We ran r2SCAN+rVV10 on CuSb2F12 (P-1) (at 300 K) and found that its lattice thermal conductivity is 1.5 W/(m K), its isotopically pure lattice thermal conductivity is 1.5 W/(m K), its lattice thermal conductivity in 100 nm grains is 1.4 W/(m K), its lattice thermal diffusivity is 0.57 mm²/s, its isochoric heat capacity is 2.64 MJ/(m³ K) and its heat capacity weighted anharmonic linewidth percent of frequency is 3.7.

We ran r2SCAN+U on CrF3 (R-3c, #167) (absolute temperature 600 K) and found that its lattice thermal conductivity (a) is 7.5 W/(m K), its lattice thermal conductivity (b) is 7.5 W/(m K) and its lattice thermal conductivity (c) is 12 W/(m K).

We ran r2SCAN meta-GGA on MgAgAs-type ErAuSn (absolute temperature 300 K) and found that its lattice thermal conductivity is 7.5 W/(m K), its isotopically pure lattice thermal conductivity is 7.6 W/(m K), its lattice thermal conductivity in 100 nm grains is 4.2 W/(m K), its lattice thermal diffusivity is 4.5 mm²/s, its isochoric heat capacity is 1.66 MJ/(m³ K) and its heat capacity weighted anharmonic linewidth percent of frequency is 0.68.

We ran r2SCAN meta-GGA on 24R-SiC (absolute temperature 600 K) and found that its lattice thermal conductivity (a) is 150 W/(m K), its lattice thermal conductivity (b) is 150 W/(m K) and its lattice thermal conductivity (c) is 110 W/(m K).